DFT results

When the niobium boride Nb3B2 [P4/mbm] is calculated with DFT (r2SCAN), the equilibrium crystal shape (ECS) elongation is 1, the flatness of the Wulff construction is 1.039, the area fraction of the dominant facet family in the Wulff shape is 36 %, the ⟨γ⟩_Wulff is 3.13 J m-2, the nanoparticle formation energy (size 5 nm) is -0.404 eV/atom and the sphericity (Wulff construction) is 0.96.
We ran r2SCAN+rVV10 on intermetallic Ti2Ta4Nb5 [P-1] and found that its equilibrium crystal shape (ECS) elongation is 1.02, its flatness of the Wulff construction is 1.01, its ⟨γ⟩_Wulff is 2.609 J m-2, its nanoparticle formation energy (size 5 nm) is 0.387 eV/atom and its sphericity (Wulff construction) is 0.94.
We ran r2SCAN+rVV10 on the scandium germanide Sc5Ge3 [P6_3/mcm] and found that its equilibrium crystal shape (ECS) elongation is 1, its flatness of the Wulff construction is 1.203, its area fraction of the dominant facet family in the Wulff shape is 27 %, its ⟨γ⟩_Wulff is 1.68 J m-2, its nanoparticle formation energy (size 5 nm) is -0.681 eV/atom and its sphericity (Wulff construction) is 0.96.
We ran DFT (r2SCAN) on B11 AgTi and found that its equilibrium crystal shape (ECS) elongation is 1, its flatness of the Wulff construction is 1.7, its area fraction of the dominant facet family in the Wulff shape is 33 %, its ⟨γ⟩_Wulff is 1.46 J m-2, its nanoparticle formation energy (size 5 nm) is 0.154 eV/atom and its sphericity (Wulff construction) is 0.90.
When intermetallic ZrIrAl [Amm2] is calculated with DFT (r2SCAN), the equilibrium crystal shape (ECS) elongation is 1.03, the flatness of the Wulff construction is 1.09, the ⟨γ⟩_Wulff is 2.054 J m-2, the nanoparticle formation energy (size 5 nm) is -0.628 eV/atom and the sphericity (Wulff construction) is 0.96.
We ran DFT (r2SCAN) on ZnGeF6 [Fm-3m] and found that its equilibrium crystal shape (ECS) elongation is 1, its flatness of the Wulff construction is 1, its area fraction of the dominant facet family in the Wulff shape is 96 %, its ⟨γ⟩_Wulff is 0.412 J m-2, its nanoparticle formation energy (size 5 nm) is -2.574 eV/atom and its sphericity (Wulff construction) is 0.83.
When chalcopyrite MgSiAs2 is calculated with r2SCAN+rVV10, the equilibrium crystal shape (ECS) elongation is 1, the flatness of the Wulff construction is 1.03, the area fraction of the dominant facet family in the Wulff shape is 56 %, the ⟨γ⟩_Wulff is 0.875 J m-2, the nanoparticle formation energy (size 5 nm) is -0.245 eV/atom and the sphericity (Wulff construction) is 0.92.
We ran DFT (r2SCAN) on the potassium gallium telluride KGaTe2 [I-42d] and found that its equilibrium crystal shape (ECS) elongation is 1.12, its flatness of the Wulff construction is 1, its area fraction of the dominant facet family in the Wulff shape is 46.3 %, its ⟨γ⟩_Wulff is 0.24 J m-2 and its sphericity (Wulff construction) is 0.92.
We ran r2SCAN+rVV10 on the yttrium aluminum selenide Y4AlSe3 [Pm-3m] and found that its equilibrium crystal shape (ECS) elongation is 1, its flatness of the Wulff construction is 1, its ⟨γ⟩_Wulff is 0.826 J m-2 and its nanoparticle formation energy (size 5 nm) is -1.468 eV/atom.
We ran DFT (r2SCAN) on intermetallic ScCu2 [I4/mmm] and found that its equilibrium crystal shape (ECS) elongation is 1.15, its flatness of the Wulff construction is 1, its area fraction of the dominant facet family in the Wulff shape is 33 %, its ⟨γ⟩_Wulff is 1.59 J m-2, its nanoparticle formation energy (size 5 nm) is -0.056 eV/atom and its sphericity (Wulff construction) is 0.93.
We ran DFT (r2SCAN) on the thorium germanide Th2Ge [I4/mcm] and found that its equilibrium crystal shape (ECS) elongation is 1, its flatness of the Wulff construction is 1.07, its area fraction of the dominant facet family in the Wulff shape is 42 %, its ⟨γ⟩_Wulff is 1.35 J m-2, its nanoparticle formation energy (size 5 nm) is -0.345 eV/atom and its sphericity (Wulff construction) is 0.97.
We ran r2SCAN+rVV10 on ordered Hg0.2Zn0.8Te0.2Se0.8 [I-4m2] and found that its equilibrium crystal shape (ECS) elongation is 1, its flatness of the Wulff construction is 1.33, its area fraction of the dominant facet family in the Wulff shape is 45 %, its ⟨γ⟩_Wulff is 0.43 J m-2, its nanoparticle formation energy (size 5 nm) is -0.542 eV/atom and its sphericity (Wulff construction) is 0.90.
We ran DFT (r2SCAN) on intermetallic Mn3Al9Sn [P6_3/mmc] and found that its equilibrium crystal shape (ECS) elongation is 1, its flatness of the Wulff construction is 1.06, its area fraction of the dominant facet family in the Wulff shape is 39 %, its ⟨γ⟩_Wulff is 1.012 J m-2, its nanoparticle formation energy (size 5 nm) is 0.055 eV/atom and its sphericity (Wulff construction) is 0.96.
When intermetallic ZrBi [Cmcm] is calculated with DFT (r2SCAN), the equilibrium crystal shape (ECS) elongation is 1.07, the flatness of the Wulff construction is 1.28, the area fraction of the dominant facet family in the Wulff shape is 31 %, the ⟨γ⟩_Wulff is 0.905 J m-2, the nanoparticle formation energy (size 5 nm) is -0.289 eV/atom and the sphericity (Wulff construction) is 0.91.
When the nickel bismuth telluride Ni2BiTe [P-6m2] is calculated with r2SCAN+rVV10 (remark: with most of the surface rearranged), the equilibrium crystal shape (ECS) elongation is 1, the flatness of the Wulff construction is 1.36, the ⟨γ⟩_Wulff is 0.76 J m-2, the nanoparticle formation energy (size 5 nm) is 0.004 eV/atom and the sphericity (Wulff construction) is 0.95.
When the indium bismuth arsenide In4BiAs3 [P-43m] is calculated with r2SCAN+rVV10, the equilibrium crystal shape (ECS) elongation is 1, the flatness of the Wulff construction is 1, the area fraction of the dominant facet family in the Wulff shape is 94 %, the ⟨γ⟩_Wulff is 0.574 J m-2, the nanoparticle formation energy (size 5 nm) is -0.101 eV/atom and the sphericity (Wulff construction) is 0.92.